DFT results

- the reaction BHN(C(CH3)(NCH3))(CH3)* → BN(C(CH3)(NCH3))(CH3)* + H* on Ru(10-11): rev-vdW-DF2 (remark: this method missed its lab check) Ea from the adsorbed reactant 0.08 eV
- bare AlN(10-10), F atom (in BF2; bonded to B) of reacted BF3 (split into BF2 (on Al and N) and F (on Al)), coverage 1.08 per nm²: HSE06 ΔSCF on r2SCAN+rVV10 geometries (remark: its lab check passed, but had no case like this; other products may be lower) binding energy Eb of the fluorine 1s level with respect to the vacuum level of the surface without adsorbates (calibrated to one measured line) 692.50 eV
- α-cristobalite SiO2(101) with 4.9 OCH3 per nm² and adsorbed OH, coverage 0.61 per nm², reacted: OH2 (with H from the surface, unbound): RPBE-D3//r2SCAN+rVV10 (remark: not checked against measurements; other products may be lower) energy change on reactive adsorption of the gas-phase molecule (negative if exothermic) -1.30 eV
- H-terminated Ge(111) (one H per surface Ge atom), etch step (*Ge)SiH3 + HF(g) + H2O(g) → *GeH + H2O(g) + SiH3F(g) (HF breaking the last Si-Ge back bond, with H2O as the proton's relay), 1.25 nm² cell: rev-vdW-DF2//r2SCAN+rVV10 (remark: not checked against measurements) coadsorption energy E_coads of both reactant molecules (negative = bound) -0.68 eV, ΣE(isolated products) − ΣE(isolated reactants) -0.73 eV, reaction energy before product desorption (relative to isolated reactants) -1.13 eV, desorption energy E_des of both gas-phase products 0.40 eV
- alpha-alumina (space group R-3c), carbon–copper complex (C_{O}–Cu_{i}), in its lowest form at each charge: DFT-HSE06 (remark: not checked against measurements) acceptor ionization energy (-/0) 5.01 eV, pressure coefficient of the (0/-1) charge transition level with respect to the valence band edge 15 meV/GPa, rate of change with pressure of EC − ET for the (0/-1) level 36 meV/GPa
- NbN (space group Fm-3m), under a constant hydrostatic pressure of 8 GPa, in shear on (110) along [1-10], other stresses relaxed, stress and strain counted from the hydrostatic state: DFT-r2SCAN (remark: in r2SCAN the structure is unstable, or nearly so, even before it's strained) separation of the niobium–nitrogen neighbours most extended by the load when sheared to 17.5% strain 2.445 Å, separation of the niobium–nitrogen neighbours most extended by the load when sheared to 19.2% strain 2.475 Å, separation of the niobium–nitrogen neighbours most extended by the load when sheared to 21% strain 2.511 Å
- cubic yttrium oxide (space group Ia-3), chlorine atom occupying an oxygen lattice site (ClO), net spin 1 μB at charge 0 and 2 μB at charge -1: DD-r2SCAN (remark: the host also self-traps holes; such values missed their lab check) luminescence band width at 0 K for capture of a hole by the defect with charge -1 0.57 eV
- O impurity at the Σ5 (310)[001] symmetric tilt grain boundary in face-centered cubic Au, substituting on the most compressed Au site, one solute atom per 0.54 nm²: DFT-r2SCAN (remark: this method missed its lab check; may depend strongly on the coverage; the solute relaxes over 1 Å off that site) segregation energy with respect to the interstitial solute in bulk Au (negative if bound) -0.24 eV